Computed values

Task: estimate the r2SCAN+rVV10 result for Ta2Se in P4/nmm.
Answer: density of states at the Fermi level 0.62 per eV per atom

Q: What does r²SCAN give for TaV in P63/mmc?
A: The shear modulus of elasticity is 65.8 GPa, the Young's modulus is 179 GPa, the transverse contraction ratio is 0.36, the crystallographic density Dx is 12.2 g/cc, the hydrostatic bulk modulus is 209 GPa and the elastic anisotropy (universal index) is 0.13.

Q: What does r²SCAN give for ScFe2B2C in I4/mmm?
A: The unscreened Drude ħω_p is 3.49 eV, the minimum unscreened plasma energy over polarizations is 2.34 eV, the energy of the lowest plasmon mode is 20.34 eV, the plasmonic figure of merit −ε′/ε″ at 633 nm is 0.08, the percentage of solar radiation absorbed by an opaque slab is 42 % and the VLT (10 nm film) is 24 %.

Q: What does r²SCAN give for Y2Ni2Al in C2/c?
A: The mean Bader effective charge QB of Y is 1.51 e, the mean Bader effective charge QB of Ni is -1.66 e and the mean Bader effective charge QB of Al is 0.29 e.

Task: estimate the r²SCAN result for NbNiCuZn in F-43m.
Answer: ΔHf -0.1 eV/atom

Task: estimate the r²SCAN result for Ca2RuN3 in Cmce.
Answer: distance between the nearest ruthenium and nitrogen atoms 1.86 Å and distance between the nearest calcium and nitrogen atoms 2.33 Å

Q: What does r²SCAN give for SmFe4Al8 in I4/mmm?
A: The Sm-5d N(EF) per eV per Sm atom is 0.57, the Fe-3d N(EF) per eV per Fe atom is 0.98 and the Al-3p N(EF) per eV per Al atom is 0.19.

Task: estimate the r²SCAN result for FeCoIrZn in F-43m.
Answer: per-atom electron population of the occupied Zn(3d) states 9.9 and centroid of the occupied Zn 3d PDOS (EF = 0) -7.12 eV

Q: What does r²SCAN give for LiZrPd in P4/nmm?
A: The plasma frequency is 3.65 eV, the root-mean-square Fermi velocity is 4.84 ×10⁵ m/s, the ρ0 × λ is 19.7 ×10⁻¹⁶ Ω m², the lowest plasma frequency ωp is 3.33 eV, the ωp,max is 3.81 eV and the ρλ along the most favorable axis is 18.3 ×10⁻¹⁶ Ω m².

Q: What does r²SCAN give for BaMg2Ge2 in P4/nmm?
A: The resistivity–mean free path product along the worst axis is 586 ×10⁻¹⁶ Ω m².

Task: estimate the r²SCAN result for ZrTiMn2 in P4/mmm.
Answer: site-projected magnetic moment of Zr -0.64 Bohr magnetons, site-projected magnetic moment of Ti -1.14 Bohr magnetons and site-projected magnetic moment of Mn 3.26 Bohr magnetons

Q: What does r²SCAN give for Fr2TlYF6 in Fm-3m?
A: The mean atoms-in-molecules (AIM) basin volume for Fr is 41.6 Å3, the mean atoms-in-molecules (AIM) basin volume for Tl is 27.7 Å3, the mean atoms-in-molecules (AIM) basin volume for Y is 12.1 Å3 and the mean atoms-in-molecules (AIM) basin volume for F is 17.5 Å3.

Task: estimate the r²SCAN result for La3Pd4In7 in C2/m (remark: metallic, and in good metals electrons carry most of the heat).
Answer: ratio of bulk to shear moduli (K/G) 3.33, longitudinal sound velocity 3.70 km s⁻¹, shear sound velocity 1.72 km s⁻¹, average sound speed v_avg 1.93 km s⁻¹, TD 202 K and κph,min 0.49 W/m·K

Task: estimate the r²SCAN result for SrPd8Ga4 in I4/mmm.
Answer: absorptive part of the interband relative permittivity at 3 eV 11 and absorptive part of the interband relative permittivity at 5 eV 5.3

Q: What does r²SCAN give for Ca2Al7 in R-3m (remark: metallic, and in good metals electrons carry most of the heat)?
A: The ratio of bulk to shear moduli (K/G) is 1.94, the longitudinal sound velocity is 6.65 km s⁻¹, the shear sound velocity is 3.68 km s⁻¹, the average sound speed v_avg is 4.10 km s⁻¹, the TD is 448 K and the κph,min is 1.1 W/m·K.

Task: estimate the r²SCAN result for Cs3Rb5H8 in R-3m.
Answer: bandgap (r2SCAN, SOC not included) 2.59 eV

Task: estimate the r²SCAN result for CaMg3Ga2 in Immm.
Answer: average volume per atom 22 Å3/atom

Q: What does r2SCAN+rVV10 give for Zr2BrCl3 in P-6m2?
A: The me* (DOS) is 2.5 m_0, the effective density of states for electrons at room temperature is 1e+20 cm^-3, the energy separation to the next conduction band is 0.00 eV, the mh* is 0.68 m_0, the valence-band density-of-states effective mass is 1.3 m_0 and the effective density of states in the valence band at room temperature is 3.6e+19 cm^-3.

Q: What does r2SCAN+rVV10 give for BaLuAgSe3 in Cmcm?
A: The average volume per atom is 26 Å3/atom.

Task: estimate the r²SCAN result for paradamite (Zn2(AsO4)(OH)).
Answer: elastic tensor component C24 -2.2 GPa, elastic tensor component C25 18.1 GPa, elastic tensor component C26 4.1 GPa, elastic tensor component C34 -5.4 GPa, elastic tensor component C35 19.3 GPa and elastic tensor component C36 5.1 GPa

Q: What does r²SCAN give for NbIrSi in P21/m?
A: The real permittivity ε′ at 633 nm is 10 and the imaginary part of the dielectric constant at a wavelength of 633 nm is 30.

Q: What does r2SCAN+rVV10 give for La3YSe6 in P21/c?
A: The mean Bader effective charge QB of La is 1.87 e, the mean Bader effective charge QB of Y is 1.96 e and the mean Bader effective charge QB of Se is -1.26 e.

Task: estimate the r2SCAN+rVV10 shifted to the HSE06 gap result for C16H10ClN3O2Zn in P21/m.
Answer: index of refraction at 589 nm for light polarized 41° from the c-axis 1.59, index of refraction at 28° to the a-axis for a wavelength of 589 nm 2.11 and refractive index at 589 nm for light polarized along b 2.22

Task: estimate the r²SCAN result for YHf2Cu6 in P6/mmm.
Answer: real permittivity ε′ at 633 nm -14 and imaginary part of the dielectric constant at a wavelength of 633 nm 20